DFT results

perovskite strontium ferrate(IV), ε_biax = +3% in the (110) plane by SevenNet-0 (machine-learned potential) -> lowest zone-centre optic mode frequency (negative when imaginary) 85.60 cm⁻¹
Al3Ga2As3Sb2 (space group Imm2) by PET-MAD-S 1.6 (machine-learned potential) -> lowest zone-centre optic mode frequency (negative when imaginary) 55.06 cm⁻¹
NaRuF6 (space group R-3), -1% biaxial strain in the (0001) plane by PET-OMat-S (machine-learned potential) (remark: doubtful: it relaxed to a cell whose proportions differ from the given one's by over 8%) -> lowest zone-centre optic mode frequency (negative when imaginary) 50.16 cm⁻¹
Cd3Mg2SeTe4 (space group R3m), ε_biax = +0.8% in the (10-10) plane by hybrid DFT (HSE06) -> lowest zone-centre optic mode frequency (negative when imaginary) 23.15 cm⁻¹
Sr4Ba3O7 (space group Immm), [001] axis strained by -3.6%, remaining dimensions unchanged by DFT (r2SCAN) -> lowest zone-centre optic mode frequency (negative when imaginary) 56.88 cm⁻¹, mean electronic dielectric constant ε∞ 3.728, long-wavelength index of refraction (isotropic average) 1.931
CoIrMoW (space group Pmmm), ε_biax = +2.4% in the (001) plane by DFT (r2SCAN) -> lowest zone-centre optic mode frequency (negative when imaginary) 111.0 cm⁻¹
SnCuY (space group P63mc) by DFT (PBEsol) -> lowest zone-centre optic mode frequency (negative when imaginary) 103.0 cm⁻¹
CuAg2SbS4 (space group I-42m) by DFT (r2SCAN) -> lowest zone-centre optic mode frequency (negative when imaginary) 42.08 cm⁻¹